Relaxed structures from a DFT study of Hf on Si's site at the 90° Shockley partial in Si (Fd-3m)

They can include metastable forms and reference structures, such as a clean host or a free molecule. Learned potentials proposed many of the starting structures, and made any amorphous part.

The defect in the dipole's cell (HfSi575), relaxed in r2SCAN:
576
Lattice="18.8602 -18.9094 0.0129 21.0645 18.9094 -0.0214 0 0 15.3992" pbc="T T T"
Si 19.645 -16.149 0.018
Si 21.831 -15.346 0.018
Si 15.069 -13.002 0.01
Si 21.738 -12.989 0.013
Si 17.291 -12.204 0.014
Si 23.922 -12.159 0.012
Si 10.546 -9.872 0.011
Si 17.262 -9.838 0.011
Si 23.899 -9.818 0.009
Si 19.488 -9.052 0.011
Si 19.52 -6.692 0.011
Si 26.128 -6.699 0.003
Si 8.259 -5.883 0.007
Si 15.07 -5.898 0.004
Si 21.749 -5.901 0.009
Si 28.34 -5.935 0.026
Si 34.847 -3.682 0.013
Si 28.386 -3.592 0.038
Si 15.167 -3.532 0.004
Si 21.853 -3.542 0.01
Si 3.683 -2.754 0.019
Si 17.441 -2.758 0.005
Si 24.086 -2.749 0.005
Si 17.735 -0.408 0.013
Si 1.087 0.397 0.031
Si 19.973 0.396 -0.005
Si 20.245 2.746 0.005
Si 26.929 2.711 -0.005
Si 34.044 2.684 0.015
Si 7.338 2.792 0.001
Si 13.738 2.894 0.017
Si 22.489 3.546 0.005
Si 36.244 3.54 0.015
Si 15.946 3.603 0.007
Si 16.011 5.938 0.01
Si 22.608 5.904 0.003
Si 29.339 5.863 0.028
Si 31.605 6.633 -0.009
Si 18.223 6.705 0.003
Si 24.851 6.684 0.004
Si 18.249 9.049 0.007
Si 11.643 9.063 -0.007
Si 24.888 9.05 0.001
Si 13.849 9.823 0.026
Si 20.455 9.846 -0.001
Si 27.123 9.835 0.01
Si 20.426 12.201 -0.002
Si 27.101 12.209 -0.001
Si 16.038 12.904 0.003
Si 22.633 12.995 -0.005
Si 22.542 15.354 -0.006
Si 18.126 16.123 -0.002
Si 3.352 -0.396 0.081
Si 7.63 0.429 0.07
Si 13.831 12.155 0.061
Si 30.608 -2.908 0.189
Si 29.184 3.487 0.165
Si 13.346 0.611 0.263
Si 31.17 -0.695 0.732
Si 11.133 0.617 1.255
Si 33.378 -0.642 1.69
Si 11.72 -3.425 1.804
Si 10.574 2.868 1.759
Si 16.343 -16.148 1.948
Si 18.538 -15.343 1.948
Si 18.424 -12.987 1.937
Si 25.023 -12.957 1.923
Si 13.896 -12.259 1.933
Si 20.631 -12.195 1.936
Si 13.892 -9.866 1.926
Si 20.599 -9.84 1.933
Si 27.186 -9.818 1.909
Si 16.132 -9.064 1.937
Si 29.404 -9.096 1.929
Si 9.429 -9.042 1.938
Si 22.807 -9.04 1.935
Si 29.403 -6.777 1.938
Si 16.167 -6.688 1.94
Si 22.837 -6.69 1.934
Si 9.436 -6.637 1.927
Si 18.414 -5.909 1.937
Si 25.052 -5.907 1.928
Si 11.687 -5.824 1.867
Si 25.143 -3.554 1.93
Si 4.836 -3.531 1.948
Si 18.517 -3.545 1.941
Si 33.769 -2.933 1.941
Si 20.768 -2.753 1.932
Si 14.057 -2.702 1.908
Si 21.038 -0.402 1.916
Si 27.614 -0.427 1.887
Si 23.305 0.392 1.87
Si 37.727 0.401 1.926
Si 23.575 2.744 1.932
Si 4.077 2.763 1.933
Si 16.957 2.754 1.937
Si 32.729 3.376 1.915
Si 19.182 3.543 1.933
Si 25.85 3.502 1.937
Si 6.227 3.61 1.905
Si 12.706 3.73 1.921
Si 32.72 5.793 1.913
Si 19.291 5.898 1.93
Si 25.974 5.878 1.921
Si 12.731 6.037 1.932
Si 14.945 6.737 1.935
Si 21.514 6.698 1.927
Si 8.341 6.769 1.863
Si 28.257 9.049 1.941
Si 14.953 9.064 1.948
Si 21.553 9.057 1.927
Si 17.156 9.832 1.936
Si 23.777 9.849 1.924
Si 17.129 12.169 1.941
Si 23.756 12.213 1.923
Si 19.315 12.982 1.926
Si 25.979 13.013 1.924
Si 19.225 15.332 1.923
Si 21.407 16.142 1.919
Si 21.094 18.501 1.931
Si 31.604 -6.038 2.035
Si 27.361 -2.784 1.962
Si 7.06 -2.704 1.955
Si 14.527 -0.374 2.01
Si 4.482 0.417 2
Si 16.744 0.399 1.962
Si 30.366 2.65 2.04
Si 28.235 6.657 1.964
Si 31.594 -3.721 2.117
Si 6.795 -0.338 2.106
Si 29.813 0.339 2.319
Si 11.232 -0.342 3.462
Si 34.268 0.329 3.693
Si 9.467 3.685 3.694
Si 26.09 -9.066 3.841
Si 12.775 -9.034 3.843
Si 12.792 -6.634 3.822
Si 10.66 -2.649 3.752
Si 24.294 -0.403 3.825
Si 36.579 -0.422 3.793
Si 1.112 0.407 3.85
Si 26.512 0.372 3.778
Si 33.984 2.698 3.819
Si 13.675 2.782 3.827
Si 36.211 3.528 3.832
Si 22.618 5.907 3.847
Si 9.448 6.01 3.765
Si 31.606 6.63 3.847
Si 24.865 6.691 3.843
Si 24.905 9.067 3.844
Si 27.144 12.264 3.846
Si 22.622 12.988 3.846
Si 22.525 15.343 3.844
Si 18.117 16.14 3.844
Si 19.656 -16.144 3.872
Si 21.839 -15.339 3.872
Si 15.063 -13.014 3.855
Si 21.735 -12.989 3.862
Si 17.287 -12.215 3.859
Si 23.927 -12.191 3.858
Si 10.546 -9.873 3.858
Si 17.262 -9.85 3.857
Si 23.891 -9.848 3.856
Si 19.488 -9.061 3.858
Si 19.522 -6.701 3.857
Si 26.096 -6.739 3.853
Si 28.311 -6.038 3.859
Si 15.054 -5.872 3.863
Si 21.747 -5.904 3.857
Si 8.323 -5.802 3.861
Si 28.336 -3.73 3.869
Si 34.832 -3.628 3.895
Si 15.127 -3.495 3.869
Si 21.85 -3.55 3.853
Si 8.312 -3.387 3.852
Si 3.659 -2.761 3.864
Si 24.077 -2.757 3.85
Si 17.42 -2.745 3.867
Si 3.341 -0.402 3.871
Si 17.718 -0.396 3.923
Si 13.427 0.424 3.901
Si 19.988 0.393 3.875
Si 20.249 2.745 3.859
Si 26.973 2.703 3.869
Si 7.295 2.895 3.856
Si 22.492 3.544 3.854
Si 15.889 3.553 3.855
Si 29.351 5.825 3.906
Si 15.986 5.905 3.86
Si 18.202 6.681 3.854
Si 11.64 6.774 3.854
Si 18.238 9.029 3.855
Si 11.638 9.093 3.862
Si 13.859 9.806 3.886
Si 20.443 9.837 3.851
Si 27.142 9.875 3.855
Si 13.849 12.124 3.925
Si 20.417 12.192 3.851
Si 16.027 12.941 3.871
Si 30.472 -2.873 4.035
Si 29.319 3.424 3.984
Si 7.705 0.605 4.122
Si 29.912 -0.617 4.531
Si 9.907 0.609 5.124
Si 27.696 -0.61 5.525
Si 10.441 2.853 5.628
Si 11.71 -3.436 5.737
Si 33.42 -0.435 5.724
Si 37.705 0.395 5.709
Si 8.356 6.752 5.715
Si 21.11 18.511 5.745
Si 16.299 -16.156 5.785
Si 18.509 -15.356 5.791
Si 18.413 -12.997 5.788
Si 25.023 -12.941 5.796
Si 13.94 -12.209 5.78
Si 20.622 -12.206 5.788
Si 20.588 -9.851 5.786
Si 13.914 -9.833 5.768
Si 27.195 -9.825 5.762
Si 22.796 -9.058 5.781
Si 29.4 -9.062 5.798
Si 9.428 -9.048 5.784
Si 16.15 -9.049 5.78
Si 16.181 -6.682 5.777
Si 22.819 -6.712 5.783
Si 29.399 -6.74 5.807
Si 9.434 -6.646 5.782
Si 18.426 -5.906 5.781
Si 25.03 -5.94 5.778
Si 11.681 -5.833 5.761
Si 25.093 -3.605 5.781
Si 4.821 -3.542 5.779
Si 18.533 -3.548 5.78
Si 27.303 -2.892 5.773
Si 20.783 -2.752 5.78
Si 33.71 -2.799 5.789
Si 7.032 -2.706 5.769
Si 14.017 -2.697 5.817
Si 21.063 -0.403 5.791
Si 4.324 0.411 5.822
Si 16.582 0.404 5.846
Si 23.302 0.404 5.773
Si 16.934 2.747 5.783
Si 4.087 2.775 5.782
Si 23.586 2.754 5.776
Si 19.163 3.535 5.774
Si 25.861 3.53 5.771
Si 32.859 3.505 5.778
Si 6.24 3.634 5.8
Si 12.653 3.585 5.755
Si 12.699 5.93 5.765
Si 19.287 5.892 5.776
Si 25.965 5.898 5.773
Si 32.782 5.879 5.768
Si 14.912 6.691 5.789
Si 21.512 6.691 5.77
Si 28.221 6.672 5.797
Si 14.937 9.03 5.808
Si 21.551 9.051 5.772
Si 28.253 9.058 5.779
Si 17.145 9.808 5.78
Si 23.774 9.842 5.768
Si 17.127 12.148 5.78
Si 23.751 12.205 5.766
Si 19.309 12.985 5.774
Si 25.969 13.007 5.766
Si 19.222 15.342 5.771
Si 21.409 16.148 5.769
Si 31.605 -6.001 5.851
Si 31.583 -3.678 5.909
Si 6.531 -0.372 5.883
Si 14.26 -0.336 5.947
Si 30.633 2.681 5.874
Si 31.233 0.374 6.178
Si 9.815 -0.372 7.308
Si 26.78 0.338 7.543
Si 10.41 -2.68 7.595
Si 24.455 -0.408 7.642
Si 34.523 0.371 7.608
Si 9.463 3.679 7.588
Si 9.44 6.002 7.643
Si 19.651 -16.147 7.712
Si 21.836 -15.344 7.716
Si 15.071 -12.998 7.712
Si 21.74 -12.987 7.713
Si 17.293 -12.202 7.715
Si 23.924 -12.157 7.712
Si 10.548 -9.865 7.712
Si 17.262 -9.837 7.711
Si 23.901 -9.815 7.709
Si 12.784 -9.054 7.695
Si 19.489 -9.051 7.711
Si 26.108 -9.033 7.687
Si 12.814 -6.668 7.673
Si 19.521 -6.691 7.712
Si 26.131 -6.693 7.703
Si 8.26 -5.881 7.706
Si 15.07 -5.898 7.704
Si 21.75 -5.9 7.709
Si 28.344 -5.925 7.728
Si 28.39 -3.579 7.736
Si 34.815 -3.64 7.688
Si 8.188 -3.508 7.697
Si 15.167 -3.532 7.703
Si 21.856 -3.542 7.71
Si 3.685 -2.752 7.719
Si 17.441 -2.758 7.704
Si 24.091 -2.75 7.703
Si 17.734 -0.409 7.712
Si 36.732 -0.413 7.666
Si 1.091 0.399 7.729
Si 19.972 0.394 7.693
Si 20.233 2.745 7.696
Si 27.011 2.702 7.657
Si 34.012 2.706 7.713
Si 7.34 2.793 7.702
Si 13.735 2.894 7.718
Si 29.327 3.443 7.706
Si 22.472 3.547 7.686
Si 36.226 3.546 7.703
Si 15.943 3.602 7.709
Si 29.355 5.841 7.707
Si 16.011 5.936 7.712
Si 22.605 5.906 7.697
Si 31.607 6.642 7.692
Si 11.643 6.744 7.685
Si 18.222 6.702 7.702
Si 24.848 6.689 7.694
Si 18.25 9.046 7.703
Si 11.642 9.067 7.695
Si 24.886 9.055 7.695
Si 13.848 9.828 7.731
Si 20.455 9.848 7.698
Si 27.118 9.849 7.698
Si 20.427 12.203 7.696
Si 27.1 12.219 7.692
Si 16.025 12.934 7.692
Si 22.633 12.997 7.694
Si 22.543 15.355 7.692
Si 18.11 16.132 7.692
Si 3.355 -0.394 7.78
Si 7.632 0.43 7.771
Si 13.828 12.162 7.767
Si 30.604 -2.846 7.869
Si 13.345 0.611 7.963
Si 31.143 -0.601 8.374
Si 11.132 0.617 8.955
Si 33.353 -0.615 9.368
Si 11.72 -3.424 9.504
Si 10.574 2.868 9.46
Si 16.346 -16.147 9.629
Si 18.541 -15.342 9.637
Si 18.426 -12.986 9.637
Si 25.025 -12.955 9.623
Si 13.896 -12.257 9.635
Si 20.632 -12.194 9.636
Si 13.892 -9.864 9.628
Si 20.601 -9.838 9.633
Si 27.188 -9.813 9.609
Si 16.132 -9.063 9.638
Si 29.405 -9.087 9.631
Si 9.428 -9.039 9.637
Si 22.809 -9.037 9.635
Si 29.403 -6.765 9.641
Si 16.167 -6.687 9.64
Si 22.839 -6.687 9.634
Si 9.436 -6.636 9.627
Si 18.414 -5.908 9.637
Si 25.055 -5.902 9.629
Si 11.688 -5.823 9.567
Si 25.147 -3.551 9.632
Si 4.836 -3.531 9.647
Si 18.518 -3.545 9.64
Si 33.758 -2.906 9.633
Si 20.769 -2.753 9.631
Si 14.057 -2.702 9.607
Si 21.042 -0.402 9.612
Si 27.619 -0.42 9.593
Si 23.311 0.391 9.561
Si 37.725 0.402 9.611
Si 23.568 2.745 9.592
Si 4.078 2.764 9.633
Si 16.957 2.752 9.636
Si 32.726 3.384 9.631
Si 19.182 3.543 9.63
Si 25.835 3.508 9.566
Si 6.228 3.612 9.605
Si 12.706 3.73 9.623
Si 32.719 5.799 9.617
Si 19.292 5.896 9.627
Si 25.97 5.883 9.605
Si 12.731 6.037 9.632
Si 14.946 6.737 9.636
Si 21.514 6.697 9.624
Si 28.227 6.674 9.626
Si 8.342 6.773 9.563
Si 14.953 9.064 9.648
Si 21.554 9.057 9.624
Si 28.254 9.059 9.616
Si 17.157 9.832 9.625
Si 23.777 9.85 9.621
Si 17.129 12.17 9.619
Si 23.756 12.214 9.621
Si 19.315 12.984 9.621
Si 25.979 13.013 9.623
Si 19.223 15.334 9.612
Si 21.405 16.143 9.614
Si 21.093 18.501 9.624
Si 31.595 -6.002 9.732
Si 27.365 -2.776 9.663
Si 7.06 -2.704 9.655
Si 14.527 -0.374 9.709
Si 4.483 0.417 9.7
Si 16.744 0.398 9.661
Si 30.355 2.672 9.688
Si 31.578 -3.673 9.806
Si 6.795 -0.338 9.806
Si 29.812 0.368 10.028
Si 11.232 -0.342 11.162
Si 34.279 0.32 11.377
Si 9.466 3.685 11.395
Si 26.095 -9.057 11.542
Si 12.773 -9.034 11.544
Si 12.791 -6.634 11.522
Si 10.659 -2.649 11.452
Si 24.292 -0.402 11.524
Si 36.588 -0.426 11.479
Si 1.108 0.406 11.546
Si 26.507 0.381 11.475
Si 26.873 2.725 11.512
Si 34.024 2.69 11.506
Si 13.679 2.782 11.528
Si 22.503 3.542 11.537
Si 29.137 3.5 11.503
Si 36.237 3.525 11.517
Si 22.619 5.906 11.543
Si 9.448 6.01 11.465
Si 31.595 6.626 11.546
Si 24.864 6.69 11.535
Si 18.239 9.03 11.549
Si 24.906 9.065 11.54
Si 20.445 9.835 11.55
Si 27.145 9.867 11.548
Si 20.417 12.191 11.547
Si 27.145 12.257 11.544
Si 22.623 12.986 11.545
Si 22.524 15.342 11.54
Si 18.125 16.136 11.537
Si 19.652 -16.144 11.567
Si 21.836 -15.338 11.57
Si 15.064 -13.016 11.555
Si 21.737 -12.987 11.562
Si 17.287 -12.215 11.559
Si 23.928 -12.187 11.558
Si 10.543 -9.877 11.558
Si 17.263 -9.849 11.557
Si 23.895 -9.843 11.556
Si 19.489 -9.06 11.557
Si 19.523 -6.7 11.557
Si 26.104 -6.726 11.554
Si 28.32 -6.015 11.564
Si 15.054 -5.872 11.563
Si 21.747 -5.903 11.557
Si 8.323 -5.804 11.561
Si 28.348 -3.699 11.577
Si 34.849 -3.657 11.56
Si 15.127 -3.495 11.569
Si 21.85 -3.549 11.553
Si 8.312 -3.389 11.553
Si 3.659 -2.764 11.563
Si 24.076 -2.755 11.55
Si 17.42 -2.745 11.566
Si 3.339 -0.403 11.569
Si 17.72 -0.396 11.621
Si 13.428 0.424 11.601
Si 19.99 0.394 11.571
Si 20.258 2.746 11.552
Si 7.294 2.894 11.557
Si 15.894 3.552 11.557
Si 15.989 5.903 11.559
Si 29.317 5.868 11.567
Si 18.205 6.682 11.551
Si 11.64 6.774 11.553
Si 11.638 9.093 11.561
Si 13.856 9.813 11.58
Si 13.846 12.135 11.613
Si 16.035 12.921 11.553
Si 30.482 -2.824 11.745
Si 7.704 0.605 11.823
Si 29.935 -0.538 12.283
Si 9.907 0.608 12.823
Si 27.702 -0.57 13.241
Si 10.442 2.852 13.327
Si 11.71 -3.436 13.437
Si 33.566 -0.568 13.412
Si 37.705 0.389 13.408
Si 8.356 6.752 13.414
Si 21.11 18.509 13.443
Si 16.304 -16.16 13.485
Si 18.511 -15.357 13.491
Si 18.413 -12.998 13.488
Si 25.023 -12.941 13.496
Si 13.938 -12.201 13.478
Si 20.622 -12.205 13.487
Si 13.918 -9.827 13.467
Si 20.59 -9.849 13.485
Si 27.195 -9.824 13.461
Si 9.426 -9.051 13.485
Si 22.798 -9.054 13.48
Si 29.401 -9.062 13.496
Si 16.153 -9.045 13.48
Si 16.183 -6.679 13.477
Si 22.822 -6.707 13.483
Si 29.403 -6.739 13.506
Si 9.433 -6.649 13.483
Si 31.607 -5.996 13.544
Si 18.427 -5.905 13.481
Si 25.034 -5.931 13.479
Si 11.68 -5.834 13.461
Si 25.1 -3.593 13.482
Si 4.82 -3.548 13.479
Si 18.533 -3.547 13.479
Si 27.31 -2.866 13.48
Si 33.774 -2.897 13.49
Si 20.782 -2.751 13.48
Si 7.029 -2.708 13.469
Si 14.017 -2.697 13.517
Si 21.06 -0.402 13.49
Si 4.321 0.41 13.521
Si 16.585 0.405 13.545
Si 23.297 0.406 13.471
Hf 30.514 2.53 13.53
Si 16.945 2.747 13.484
Si 4.081 2.775 13.482
Si 23.575 2.758 13.476
Si 19.178 3.536 13.475
Si 25.839 3.54 13.468
Si 32.954 3.497 13.468
Si 6.236 3.633 13.5
Si 12.654 3.584 13.454
Si 12.7 5.929 13.463
Si 19.29 5.894 13.476
Si 25.957 5.903 13.473
Si 32.787 5.873 13.465
Si 14.913 6.693 13.485
Si 21.516 6.688 13.471
Si 28.214 6.671 13.496
Si 14.937 9.031 13.501
Si 21.553 9.048 13.472
Si 28.25 9.054 13.482
Si 17.148 9.804 13.477
Si 23.778 9.836 13.469
Si 17.131 12.142 13.474
Si 23.751 12.201 13.467
Si 19.312 12.981 13.472
Si 25.971 12.997 13.467
Si 19.226 15.337 13.467
Si 21.411 16.146 13.467
Si 31.6 -3.67 13.605
Si 6.528 -0.373 13.582
Si 14.262 -0.336 13.646
Si 31.462 0.178 13.954
Si 9.814 -0.373 15.008
Si 10.409 -2.681 15.294
Si 24.439 -0.406 15.345
Si 26.755 0.347 15.256
Si 34.544 0.344 15.322
Si 9.462 3.678 15.286
Si 9.439 6 15.341
Si 12.783 -9.055 15.393
Si 26.106 -9.037 15.386
Si 12.813 -6.669 15.372
Si 8.186 -3.51 15.396
Si 36.752 -0.421 15.376
Si 11.643 6.741 15.383
